DFT results

a-In-Zn-O (cation ratio In:Zn = 1:2), Zn atom (bonded to 4 O; 3.29 Å from the defect) at interstitial H (charge +1; as a hydroxyl; nearest metals Zn at 2.4 Å, Zn at 2.5 Å, In at 2.7 Å, In at 2.7 Å and Zn at 3.0 Å) by LAK on r2SCAN geometries (remark: such values missed their lab check; a learned potential made the glass; the sign means little, as η is near 1) -> ⁶⁷Zn quadrupole coupling C_Q (eQV_zz/h) -10.2 MHz
OH/H-terminated GaAs(110) (OH on every top Ga, H on every top As), etch step *Ga + *AsH + HF(g) + H2O(g) → *Ga-F + *AsH-H + H2O(g) (HF splitting its H-F bond over Ga and AsH, with H2O as the proton's relay), lateral cell area of 1.35 nm² by r2SCAN+rVV10 (remark: the surface is metastable, as it has a lower form) -> zero-point correction to the co-adsorption energy of both molecules before reaction 0.20 eV, ZPE correction to the reaction energy (separated reactants → separated products) 0.01 eV
bare (010) surface of NiSi (space group Pnma, b < a and b < c), surface Ni atom (bonded to 4 Si, and to Zr of the adsorbate; 0.1 Å below the adsorbate-free surface's top heavy atom) beside intact adsorbed Zr(NEtMe)4, adsorbed at an areal density of 0.44/nm² by r2SCAN on r2SCAN+rVV10 geometries (remark: the thin slab distorts; the surface is metastable, as it has a lower form; partly dissociated, with a bond stretched by over 18%) -> initial-state Bader charge of Ni (no core hole) -0.69 e, atoms-in-molecules (AIM) charge on Ni with the core vacancy present and its charge counted -0.28 e
CH2C adsorbed on Ir(100) by optB88-vdW//rev-vdW-DF2 (remark: the same calculation in rev-vdW-DF2 missed its lab check) -> formation energy (reference species: CH4(g), H2(g)) 1.44 eV
O vacancy near the interface of amorphous SiO2 on one-layer MoS2, 4.5 Å into the amorphous SiO2 from interface 1, total charge 0, reaction: Si-Si + H2 → Si-H + H-Si by HSE06+D3(BJ) + transition-state theory with a kT/h prefactor (remark: one path at one site in one model; may include a change elsewhere in the stack; not checked against measurements) -> log10 of the forward rate constant (s⁻¹) from the ZPE-corrected barrier at 125 °C -22.1, log10 of the forward rate constant (s⁻¹) from the ZPE-corrected barrier at 400 °C -7.5, log10 of the ZPE-corrected reverse rate constant in s⁻¹ at 125 °C -21.4, log10 of the ZPE-corrected reverse rate constant in s⁻¹ at 400 °C -7.2
the gas-phase dissociative ionization e⁻ + TeMe(NiPr2) → TeMe + NiPr2⁺ (rearranged) + 2 e⁻ by r2SCAN-D4//ωB97X-D3(BJ) (remark: not checked against measurements) -> thermochemical threshold at 0 K 6.19 eV
TiSi2 [Fddd], Cr impurity, rich limits from the elemental reference phases or the onset of spontaneous vacancy formation, neglecting secondary compound phases by r2SCAN meta-GGA (remark: not checked against measurements; this route is in doubt) -> equilibrium activation energy for diffusion by the interstitial mechanism, relative to its most stable site (Ti-rich limit) 2.52 eV, equilibrium activation energy for diffusion by the interstitial mechanism, relative to its most stable site (Si-rich limit) 3.84 eV
4H-SiC [P63mc], complex of a substitutional vanadium impurity at the Si site and a substitutional Mg impurity at the Si site, 4H polytype, charge -1, on the Si site with 4 C at 1.88 to 1.89 Å and the Si site with 4 C at 1.89 to 1.90 Å, atom: C with 1 V at 1.82 Å, 2 Si at 1.86 Å and 1 Mg at 2.14 Å, 1.8 Å from the defect by r2SCAN ΔSCF (remark: such values missed their lab check) -> C 1s XPS chemical shift vs. the equivalent site in the defect-free crystal -0.93 eV, ΔE_B(C 1s) relative to the perfect-crystal C site average -0.96 eV, initial-state contribution to the C 1s core-level shift relative to the same site in the perfect crystal -0.56 eV, final-state relaxation contribution to the C 1s BE shift from the perfect-lattice value at the same site -0.37 eV